Simulation summary

formula, space group, theory, result, observed
trigonal Hf₆N, "P3̄1m, No. 162", r²SCAN, slope of ω(P) for the highest-energy phonon 4.5 cm-1/GPa; mode Grüneisen parameter of the highest-frequency phonon 1.23; minimum phonon Gruneisen parameter with a low-frequency cutoff of 50 cm-1 0.6; volumetric elastic modulus 133 GPa, -
3R-Nb₂CS₂, -, r2SCAN+rVV10, slope of ω(P) for the highest-energy phonon 5.4 cm-1/GPa; mode Grüneisen parameter of the highest-frequency phonon 0.51; minimum phonon Gruneisen parameter with a low-frequency cutoff of 50 cm-1 0.28; volumetric elastic modulus 53 GPa, -
tetragonal ordered Mg₀.₂₅Cd₀.₅Zn₀.₂₅Te, "I4̄, No. 82", r2SCAN+rVV10, slope of ω(P) for the highest-energy phonon 10.2 cm-1/GPa; mode Grüneisen parameter of the highest-frequency phonon 1.71; minimum phonon Gruneisen parameter with a low-frequency cutoff of 50 cm-1 -1.0; volumetric elastic modulus 44 GPa, -
monoclinic ordered PbZr₀.₅Ti₀.₅O₃, "Cm, No. 8", r²SCAN, slope of ω(P) for the highest-energy phonon 6.8 cm-1/GPa; mode Grüneisen parameter of the highest-frequency phonon 1.07; volumetric elastic modulus 112 GPa, "PbZr0.5Ti0.5O3 (alloy): bulk modulus 76 GPa (ceramic, sample possibly porous)"